Simulation summary

| crystal | theory | density [g cm⁻³] | signed distance to the hull of all other phases (positive above) [meV atom⁻¹] | cohesive energy (E_coh) [eV/atom] |
|---|---|---|---|---|
| thortveitite-type Zn2V2O7 | r2SCAN | 4.30 | 23 | 5.15 |